{"compound": "VF5 (001) surface", "space_group": "Pnma, orthorhombic", "system": "half a layer of F termination above F", "method": "r2SCAN+rVV10", "surface energy per unit area [J/m²]": 0.12}